Simulation summary

compound; case; method; remark; electric quadrupole coupling constant C_Q of the O-17 nucleus [MHz]; electric field gradient asymmetry parameter
a-InGaZnO₄ (cooling rate 270 K/ps); O atom (bonded to 1 In and 3 Zn at 1.97 to 2.15 Å) (the lower in coupling of 2 such), quenched sample no. 1, free of defects; r2SCAN; "such values missed their lab check; a learned potential made the glass"; -1.35; 0.86